| crystal | space group | system | theory | DFT (RPBE) adsorption energy for H* [eV] | DFT (RPBE) adsorption energy for S* [eV] | RPBE adsorption energy difference E_ads(H) − E_ads(S) [eV] |
|---|---|---|---|---|---|---|
| CuAuSn | I4/mmm | (001) surface | RPBE | 0.50 | 0.28 | 0.22 |